| crystal | space group | theory | result |
|---|---|---|---|
| Cs2SF6 | P-3m1 | r²SCAN | d_NN(S–F) 1.87 Å; d_NN(Cs–F) 3.13 Å |
| Li2PaSnCl8 | P-1 | r2SCAN+rVV10 | d_NN(Li–Cl) 2.33 Å; d_NN(Pa–Cl) 2.62 Å; d_NN(Sn–Cl) 2.76 Å |
| Rb2Cr2NpS6 | C2/m | r²SCAN | d_NN(Cr–S) 2.45 Å; d_NN(Np–S) 2.68 Å; d_NN(Rb–S) 3.25 Å |
| Cu5ZnO8 | F-43m | r²SCAN | d_NN(Cu–O) 1.93 Å; d_NN(Zn–O) 1.94 Å |
| La6PtAs2 | P-62m | r2SCAN+rVV10 | d_NN(La–Pt) 2.98 Å; d_NN(La–As) 3.19 Å |
| RbSrPSe4 | P21/m | r2SCAN+rVV10 | d_NN(P–Se) 2.20 Å; d_NN(Sr–Se) 3.11 Å; d_NN(Rb–Se) 3.50 Å |
| PuGeF7 | P21 | r2SCAN+U | d_NN(Ge–F) 1.79 Å; d_NN(Pu–F) 2.28 Å |
| AgCuSbO4 | Imma | r2SCAN+U | d_NN(Cu–O) 1.99 Å; d_NN(Sb–O) 2.01 Å; d_NN(Ag–O) 2.24 Å |
| SrAlVO5 | C2/c | r²SCAN | d_NN(V–O) 1.70 Å; d_NN(Al–O) 1.79 Å; d_NN(Sr–O) 2.43 Å |
| LiSrBr3 | C2/c | r2SCAN+rVV10 | d_NN(Li–Br) 2.44 Å; d_NN(Sr–Br) 2.97 Å |
| CaGa4S7 | Pmn21 | r²SCAN | d_NN(Ga–S) 2.24 Å; d_NN(Ca–S) 2.76 Å |
| NiPd2F8 | C2/m | r2SCAN+U | d_NN(Pd–F) 1.93 Å; d_NN(Ni–F) 1.95 Å |
| K2MgU2Se6 | C2/m | r2SCAN+rVV10 | d_NN(Mg–Se) 2.79 Å; d_NN(U–Se) 2.83 Å; d_NN(K–Se) 3.28 Å |
| Ni4Cu3In | Pmma | r²SCAN | d_NN(Ni–Cu) 2.45 Å; d_NN(Ni–In) 2.59 Å |
| YThPd2 | Amm2 | r²SCAN | d_NN(Y–Pd) 2.97 Å; distance between nearest palladium atoms 2.98 Å; d_NN(Th–Pd) 3.00 Å |
| Y3Ir2Ga7 | Cmmm | r²SCAN | d_NN(Ir–Ga) 2.45 Å; d_NN(Y–Ga) 2.97 Å |
| Pb8Cd(BO3)6 | R-3 | r²SCAN | d_NN(B–O) 1.38 Å; d_NN(Pb–O) 2.27 Å; d_NN(Cd–O) 2.29 Å |
| Rb2Na2PaSe4 | C2/m | r2SCAN+rVV10 | d_NN(Na–Se) 2.75 Å; d_NN(Pa–Se) 2.89 Å; d_NN(Rb–Se) 3.44 Å |
| Ag3MnPd3O8 | C2/m | r²SCAN | d_NN(Mn–O) 1.90 Å; d_NN(Pd–O) 2.02 Å; d_NN(Ag–O) 2.08 Å |
| CsLiNpO3 | Cmcm | r2SCAN+U | d_NN(Li–O) 1.92 Å; d_NN(Np–O) 2.27 Å; d_NN(Cs–O) 3.22 Å |
| SrPb2I6 | C2/m | r2SCAN+rVV10 | d_NN(Pb–I) 3.23 Å; d_NN(Sr–I) 3.27 Å |
| ScPuS3 | Pnma | r²SCAN | d_NN(Sc–S) 2.55 Å; d_NN(Pu–S) 2.79 Å |
| PdBe5 | F-43m | r²SCAN | distance between nearest beryllium atoms 2.11 Å; d_NN(Pd–Be) 2.48 Å |
| C2H4CdN8O2 | P-1 | r2SCAN+rVV10 | d_NN(O–H) 0.98 Å; distance between nearest nitrogen atoms 1.31 Å; d_NN(C–N) 1.33 Å; d_NN(Cd–N) 2.26 Å |